Simulation summary

compound; system; method; remark; result
a Si vacancy near the interface of HfO2/SiO2 on Si0.75Ge0.25(001) strained to Si; 1.7 Å into the Si0.75Ge0.25 from interface 1, the upper (001) face of Si0.75Ge0.25 against SiO2, at a site bonded to 1 Ge + 3 Si; hybrid DFT (HSE06); "one site in one model; one charge is only metastable; a nearby site is lower; a lower state of another sort isn't counted; includes a wider rearrangement of the stack; this method missed its lab check; includes rebonding"; "vertical charge transition level above the Si0.75Ge0.25 VBM (charge +1 → 0) 0.41 eV; lattice relaxation energy following the vertical +1 → 0 transition 0.71 eV; mass-weighted structural difference between the equilibrium geometries in charge states +1 and 0 16.4 amu^½ Å"
H_i near the pseudomorphic Si0.75Ge0.25/Si(001) interface; 8.3 Å deep in Si0.75Ge0.25 from interface 1, bonded to 2 Si in the +1 charge state and to 1 Si in the -1 state; hybrid DFT (HSE06); "one site in one model; a metastable level; this method missed its lab check; includes rebonding"; "vertical charge transition level above the Si0.75Ge0.25 VBM (charge -1 → 0) 0.03 eV; lattice relaxation energy following the vertical -1 → 0 transition 0.19 eV; mass-weighted structural difference between the equilibrium geometries in charge states 0 and -1 5.6 amu^½ Å"